According to r2SCAN, RbTlSc2Se4 (No. 187) has an electron effective mass m* of 0.84 m_e. At the HSE06 level, Cs3Cu2Cl3IBr (No. 119) shows a calculated minimum direct band gap of 3.058 eV. At the PBEsol level, CsNa2OCl (No. 127) shows a calculated band-gap energy of 0.81 eV. At the PBEsol level, LaY2Sc3O9 (No. 8) (in the LaY2Lu3O9 lattice) shows an electron effective mass m* of 1.14 m_e. At the optPBE-vdW level, As4Te5 (No. 11) shows a formation energy from the elements of 0.07 eV/atom. According to r2SCAN, ordered CuGaSe0.25S0.25Te1.5 (No. 6) has a N(E) within ~0.4 eV of E_F of 0.403 states/eV per atom. At the PBEsol level, KAuTeSe2 (No. 15) shows a polycrystalline transverse sound velocity of 1.148 km s⁻¹ and an elastic-constant Debye temperature T_D of 125.2 K. At the TM level, LuInAl2O6 (P4/mmm) shows a V/N of 9.8 Å³ per atom.